[r2SCAN] rubidium bismuth zinc telluride (RbBiZnTe3) in Cmcm, no. 63, (1 3 2) slab: surface energy = 0.23 J/m²
[r2SCAN] intermetallic ReOs3(1 1 1) in Pm-3m, no. 221: surface energy = 2.78 J/m²
[r2SCAN+rVV10] Ga4SnSb2Se in I-4, (211) surface: surface energy = 0.67 J/m²
[r2SCAN] lanthanum zirconium oxide (La2Zr2O7) in C2/m, no. 12, (0 2 1) slab: surface energy = 0.79 J/m²
[r2SCAN] ordered YMg1.5Zn1.5(10-10) in R3m, no. 160: surface energy = 1.24 J/m²
[r2SCAN] titanium iron phosphide (Ti3Fe5P4) in Pm, no. 6, (1 0 0) slab: surface energy = 2.14 J/m²
[r2SCAN+rVV10] Y4AsTe3 in Cmmm, (201) surface: surface energy = 0.64 J/m²
[r2SCAN+rVV10] La3GaO in Pm-3m, (111) surface (remark: perhaps lowered by a distortion): surface energy = 1.14 J/m²
[r2SCAN] ordered Ta0.6Nb0.4(1 0 3) in I4/mmm, no. 139: surface energy = 2.55 J/m²
[r2SCAN] GdSbTe3 in R3m, (01-18) surface: surface energy = 0.35 J/m²
[PBEsol] intermetallic Y10In3Bi3(0001) in P-62m, no. 189: surface energy = 0.94 J/m²
[r2SCAN] potassium copper zirconium selenide (KCuZrSe3) in Cmcm, no. 63, (0 1 0) slab (remark: may be polar): surface energy = 0.67 J/m²
[r2SCAN] Sr2CaGe2N2(1 0 1) in P2_1/m, no. 11: surface energy = 0.89 J/m²
[r2SCAN] hcp Dy(10-11) in P6_3/mmc, no. 194: surface energy = 1.04 J/m²
[r2SCAN+rVV10] ordered ZnSe0.8S0.2(10-10) in P3m1, no. 156: surface energy = 0.52 J/m²
[r2SCAN+rVV10] Sc5AsSe5(0 1 0) in C2/m, no. 12: surface energy = 0.64 J/m²